Ca3LaRh in C2/m by r²SCAN -> bandwidth of hyperbolic dispersion 0.00 eV, interband ε2 averaged over 800–2500 nm 32
Zr12AlSn3 in P4/mmm by r²SCAN -> bandwidth of hyperbolic dispersion 0.00 eV, interband ε2 averaged over 800–2500 nm 47
Nb2RhZn in P4/mmm by r²SCAN -> bandwidth of hyperbolic dispersion 0.00 eV, interband ε2 averaged over 800–2500 nm 54
LaNi2Al in P63/mmc by r²SCAN -> bandwidth of hyperbolic dispersion 0.00 eV, interband ε2 averaged over 800–2500 nm 27